crystal; space group; system; theory; remark; result
the gas-phase dissociation TaOF2⁻ → TaF2 + O⁻; -; -; ωB97M-V//ωB97X-D3(BJ); "not checked against measurements; a ground state's spin is unsure"; energy of dissociation at 0 K 8.31 eV
cyclo[C(CH2CH3)CH2CH2CH2CH2] adsorbed on Al/Co-terminated CoAl(110); -; -; r²SCAN+rVV10//rev-vdW-DF2; "the same calculation in rev-vdW-DF2 missed its lab check; some starts fell apart, so it may be short-lived; the slab's lower magnetic state isn't used"; reaction energy of formation from gaseous CH4 and gaseous H2 5.58 eV
indium gallium zinc oxide (ZnInGaO4); R3m; Sc atom occupying an In lattice site, ordered model, charge q = 0; PBEsol; -; "distance between Sc and its 5 nearest O neighbours 2.14 Å; k_stretch(Sc–O) for the 5 nearest O atoms 2.5 eV/Å²; interatomic distance r(Sc–O) to the 6th closest O atom 2.15 Å; bond-stretching force constant k between Sc and its 6th closest O atom 2.4 eV/Å²"
polar orthorhombic (Pca21) HfO2 with La on 12.5% of the cation sites and Mo on 6.25% of the cation sites; -; stress-free, one quasi-random Hf26La4Mo2O64 cell; PBEsol; not checked against measurements; "a lattice parameter 5.316 Å; lattice constant b 5.102 Å; c lattice parameter 5.120 Å"
wurtzite gallium nitride; -; F atom occupying a N lattice site next to a F atom occupying a N lattice site, charge state +2; r2SCAN; such values missed their lab check, which had only other elements; Ga 2p binding energy shift relative to defect-free bulk in the initial-state approximation (single atom 3.8 Å from the defect centre) 1.28 eV
gaseous TiF4(PH3)⁻; -; doublet, in loosely held pieces, anion of: tetrafluoro(phosphine)titanium; ωB97X-D3(BJ); -; "Hirshfeld charge on Ti 0.47 e; minimum Hirshfeld charge on a single F atom -0.36 e; Hirshfeld charge of the most positive fluorine atom -0.33 e; Ti Hirshfeld spin population 0.91; Hirshfeld spin population ρ_spin of each F 0.02"
gaseous CdCl2; -; name: cadmium dichloride; CCSD(T)//ωB97X-D3(BJ); not checked against measurements; "adiabatic ionisation potential (AIP) 11.36 eV; electron affinity at the fixed neutral geometry 0.61 eV; adiabatic electron affinity (EA_a) 1.51 eV; negative-ion vertical detachment energy 2.64 eV"
Br2 adsorbed on bare CoSi2(111), ending in a Si-Co-Si trilayer; -; coverage 0.91 per nm², reacted: split into 2 × Br (on Co and Si), 1 Br-Br bond opened; rev-vdW-DF2; -; shortest bond from adsorbate Br to surface Co 2.54 Å
substitutional fluorine impurity (F_O) in an amorphous oxide of In and Ga in the atomic ratio 1:2; -; n-type limit (E_F at the CBM), chemical potentials set by ½F2 and ½O2, original first shell of the O site: Ga at 1.78 Å, In at 2.05 and 2.12 Å; HSE06; "a learned potential made the glass; not checked against measurements; one site in one model; includes a lasting rearrangement of the glass"; energy of formation for charge state -1 0.00 eV
gaseous MoFCl; -; name: chlorofluoromolybdenum; ωB97M-V//ωB97X-D3(BJ); not checked against measurements; "ionization energy without geometry relaxation 8.89 eV; adiabatic ionisation potential (AIP) 8.75 eV; electron affinity at the fixed neutral geometry 1.11 eV; adiabatic electron affinity (EA_a) 1.84 eV; negative-ion vertical detachment energy 2.33 eV"
interstitial H at the (101) twin boundary in C54 TiSi2; -; 1.24 solute atoms per nm², with a the shortest axis and c the longest; PBEsol + Landauer transport; "the same calculation in r2SCAN missed its lab check on pure metals' clean boundaries; the solute hardly binds there; the solute's site lies off the boundary plane; may not be converged"; "excess specific resistance relative to the clean boundary 0.104 fΩ m²; resistance–area product (RA) 1.07 fΩ m²; R̄ 40.8 %; Landauer conductance per unit area 0.3804 ×10¹⁵ S/m²"
amorphous oxide with a metal composition of In:Ga:Zn = 5:1:3; -; "O atom (bonded to 1 In and 2 Ga; to 1 In, 2 Ga and 1 Zn without the defect; 2.27 Å from the defect) at interstitial H (charge +1; as a hydroxyl; nearest metals Zn at 2.4 Å, In at 2.7 Å, Ga at 2.8 Å, In at 2.8 Å and Zn at 3.0 Å)"; LAK on r²SCAN geometries; "such values missed their lab check; a learned potential made the glass"; nuclear quadrupole coupling constant C_Q of ¹⁷O 4.59 MHz
MgCl2(10-14) surface; -; reaction Mg(OiPr)* + Cl* + iPrOH(g) → Mg(OiPr)2* + HCl(g) at a top Mg atom (originally bonded to 5 Cl), periodic surface cell, 1.56 nm² in area; r²SCAN+rVV10; not checked against measurements; ligand uptake energy (negative = exothermic) 0.35 eV
gaseous AsO2; -; name: arsenic dioxide; binary-encounter-Bethe (BEB) theory on Hartree-Fock orbitals with an ωB97M-V threshold; "not checked against measurements; its ionization threshold is unsure"; "total ionisation cross section σ_ion for 12 eV electrons 0.0243 Å²; total ionisation cross section σ_ion for 15 eV electrons 0.376 Å²; total ionisation cross section σ_ion for 20 eV electrons 1.38 Å²; total ionisation cross section σ_ion for 30 eV electrons 3.14 Å²; total ionisation cross section σ_ion for 50 eV electrons 4.78 Å²; total ionisation cross section σ_ion for 70 eV electrons 5.33 Å²"
gas-phase reaction HN(CH3)2 + Si(OCH3)(OSiH3)3 → CH3OH + Si(OSiH3)3(N(CH3)2); -; "second reactant: a molecular model of a methoxy group; surface modeled: silica"; PBE0-D3(BJ)//ωB97X-D3(BJ); not checked against measurements; enthalpy of the singlet transition state for step 1 of 2 relative to the separated reactants at 298 K 81.0 kJ/mol
alpha-quartz silica; -; Zr atom occupying a Si lattice site next to a Si monovacancy, charge state 0; r2SCAN; -; "QTAIM charge of a single Si atom 3.2 Å away from the defect centre 3.21 e; mean QTAIM charge q(Si) of 2 atoms 3.4 Å from the centre of the defect 3.21 e; mean QTAIM charge q(O) of 2 atoms 3.6 Å from the centre of the defect -1.62 e; QTAIM charge of a single O atom 3.8 Å away from the defect centre -1.61 e; QTAIM charge of a single O atom 3.9 Å away from the defect centre -1.61 e; QTAIM charge of a single Si atom 4.0 Å away from the defect centre 3.22 e"
hydrogen-transfer step CH3CH2OH* + Me-amd* → CH3CH2O* + HMe-amd* over Ni(111); -; HMe-amd: N,N'-dimethylacetamidine, Me-amd: N,N'-dimethylacetamidinate; optB88-vdW//rev-vdW-DF2; not checked against measurements; reaction energy at infinite separation of the adsorbed species -0.32 eV
bare Ru(0001); -; "reaction [C2H3O2]* + HfCpCl3 → Cl* + [C2H3O2]Hf(C5H5)Cl2* (HfCpCl3 = trichloro(cyclopentadienyl)hafnium) at a full inhibitor layer of acetic acid (bound by AcOH → C2H3O2* + ½ H2; 7.6 per nm²), less one molecule per cell,, 1.57 nm² cell"; r²SCAN+rVV10; -; "net Bader charge of the reacting Ru atom at the TS 0.12 e; net Bader charge of the reacting O atom at the TS -1.28 e; net Bader charge of the reacting Hf atom at the TS 2.41 e; net Bader charge of the reacting Cl atom at the TS -0.64 e"
Ag3O; P-31m; after r2SCAN structural relaxation; LAK + Boltzmann transport with a constant mean free path; "not checked against measurements; it has a gap, or nearly one, in some functional, so may be no metal"; "transverse ordinary magnetoresistance Δρ/ρ_0 (three-axis mean, B × mean free path = 100 T·nm) 2.0 %; transverse ordinary magnetoresistance Δρ/ρ_0 (three-axis mean, B × mean free path = 1000 T·nm) 140 %; orbital Δρ_∥/ρ_0 averaged over three axes at Bℓ = 100 T·nm 0.58 %; orbital Δρ_∥/ρ_0 averaged over three axes at Bℓ = 1000 T·nm 22 %"
Si self-diffusion along the Σ5 (210)[001] symmetric tilt grain boundary in diamond-cubic Si; -; charge state 0; r2SCAN; "not checked against measurements; a lower path may exist"; "Si vacancy migration energy along [001] 1.81 eV; Si vacancy migration energy along [1-20] 2.01 eV; activation energy for Si self-interstitial migration along [001] 0.71 eV; activation energy for Si self-interstitial migration along [1-20] 0.78 eV"
pristine Pt(111); -; "reaction C5H14NSi* + H2 → SiMe3(NMe2) + H* at a full inhibitor layer of (dimethylamino)trimethylsilane (bound by SiMe3(NMe2) → SiC5H14N* + ½ H2; 1.8 per nm²), 10 Pa gas pressure, 1.67 nm² cell"; transition-state theory on rev-vdW-DF2//r²SCAN+rVV10; "r2SCAN+rVV10 missed its lab check on layers' densities and losses; the loss may only thin the layer"; "log₁₀ of the net reaction rate per surface site (s⁻¹) at 150 °C, side reactions ignored 0.1; log₁₀ of the net reaction rate per surface site (s⁻¹) at 250 °C, side reactions ignored 0.8; log₁₀ of the net reaction rate per surface site (s⁻¹) at 350 °C, side reactions ignored 1.3; log₁₀ of the net reaction rate per surface site (s⁻¹) at 450 °C, side reactions ignored 1.6"
zinc-blende Si0.5Ge0.5; F-43m; C atom occupying a Si lattice site next to a Si monovacancy, spin-1/2 center in the ordered alloy, -1 charge state, symmetry close to Cs; DD-PBE0 on HSE06 geometries; "the ground state is unsure; may be spin-contaminated"; "net spin magnetization summed over all C sites -0.01 electrons; net spin magnetization summed over all Ge sites 0.63 electrons; net spin magnetization summed over all Si sites 0.38 electrons"
Mo(110) with adsorbed Si(CH3)2; -; -; r²SCAN+rVV10//rev-vdW-DF2; the same calculation in rev-vdW-DF2 missed its lab check; reaction energy to form it from the gases CH4, SiH4 and H2 -0.77 eV
otherwise H-covered 4H-SiC(0001) with bilayer steps; -; "reaction N2(g) → N2* (addition to dangling bonds; one N atom bonds to each site) at two neighbouring atoms of a step's edge (bare C and bare C), 2.62 nm² cell"; RPBE//r²SCAN+rVV10; not checked against measurements; "adsorption energy of the reactant before it reacts (negative values mean binding) 0.06 eV; E(product) − E(separated reactants) 1.00 eV"
ordered Hf0.5Zr0.5O2; P2_1; In atom occupying a Hf lattice site, ordered alloy; r²SCAN with HSE06 band edges + a polaron self-interaction correction; "a charge may not be stable; such peaks were too low in GaN; this method missed its lab check on levels"; emission maximum assuming radiative electron capture by a center of charge 0 3.74 eV
electron-attachment-induced cleavage of vapor-phase SiF3Cl into neutral SiF3 and the atomic chlorine anion; -; -; PBE0-D3(BJ)//ωB97X-D3(BJ); not checked against measurements; 0 K thermochemical limit for the reaction 1.39 eV
V2AlC MAX phase; P63/mmc; (10-11) top surface, current along [-12-10], single crystal with fully diffuse surfaces; r²SCAN + a Boltzmann size-effect model; "not checked against measurements; its bulk resistivity comes from a calculation that missed its lab check"; "electrical resistivity at T = 295 K for a square cross-section interconnect line with 5 nm width 27.0 μΩ-cm; electrical resistivity at T = 295 K for a square cross-section interconnect line with 10 nm width 20.4 μΩ-cm; electrical resistivity at T = 295 K for a square cross-section interconnect line with 20 nm width 17.1 μΩ-cm"
CaAuAl; Pnma; at the r2SCAN equilibrium geometry, lattice constants ordered b < a < c; PBEsol + Boltzmann transport with a constant relaxation time; the same calculation in r2SCAN missed its lab check on Hall coefficients for a constant mean free path; "initial slope dρ_H/dB of the ordinary Hall resistivity for B ∥ a at 295 K (negative if electron-like) 2.86 ×10⁻¹⁰ m³/C; low-field ordinary Hall constant at 295 K for a field applied along the b direction (positive if hole-like) -2.12 ×10⁻¹⁰ m³/C; low-field ordinary Hall coefficient R_H at 295 K for B ∥ c 2.84 ×10⁻¹⁰ m³/C; direction-averaged initial slope dρ_H/dB of the ordinary Hall resistivity at 295 K (negative if electron-like) 1.19 ×10⁻¹⁰ m³/C"
gas-phase reaction cyclo[C(CH2CH3)(SiI3)CHCHCHCH] → cyclo[CHCHCHCHCI(CH2CH3)] + SiI2; -; -; ωB97M(2)//PBE0-D3(BJ); not checked against measurements; enthalpy change for the reaction at 298 K 277.6 kJ/mol
wurtzite ZnO with Be on 25% of the cation sites; -; (0001) film at +2% biaxial strain, one quasi-random Zn36Be12O48 cell; r2SCAN; not checked against measurements; thickness-extensional coupling factor squared, k_t² 9.9 %
β-silicon nitride; -; Rh atom occupying a Si lattice site, minimum-energy configuration at every charge state; HSE06; not checked against measurements; "minimum eigenvalue of the elastic dipole tensor P(q = +1), electron chemical potential at the VBM (positive for a defect that expands the host) 4.0 eV; second-largest principal value of the elastic dipole tensor P_ij at q = +1 with the Fermi level at the valence band edge (positive sign for expansion) 10.8 eV; maximum eigenvalue of the elastic dipole tensor P_ij for q = +1 and E_F = E_VBM (positive = expansive) 11.3 eV"
P21/c monoclinic phase of ZrO2 with In dopants on 6.25% of cation sites and Nb co-dopants on 6.25%; -; zero external stress, random alloy modelled by one Zr28In2Nb2O64 SQS; r²SCAN+rVV10; not checked against measurements; "isotropic aggregate bulk modulus, (K_V + K_R)/2 164 GPa; polycrystalline shear modulus in the Hill approximation 89 GPa"